DFT results

GeInF$_{5}$ (C2/c, no. 15)
functional: r2SCAN+D3(BJ)
calculated smallest direct gap: 3.913 eV